Simulation summary

The (010) surface of Fe3Pt13 [Amm2] was studied in the study of a molecule's splitting in DFT (r2SCAN, on a path from the gas that only a learned potential relaxed) (remark: on the Fe3Pt5 side of (010)), where its r2SCAN E_act for surface dissociation of H2S (gas-phase initial state) equals 0.00 eV.
The (102) face of Pt2Cu [Pnma, orthorhombic] was studied in r²SCAN (remark: on (102), with the saddle 0.78 eV below the gas), where its r2SCAN E_act for surface dissociation of H2S (gas-phase initial state) equals 0.00 eV.
The (11-2) face of Pd7Ga3 [C2/m, monoclinic] was studied in r²SCAN (remark: on (11−2), with the saddle 0.58 eV below the gas), where its r2SCAN E_act for surface dissociation of H2S (gas-phase initial state) equals 0.00 eV.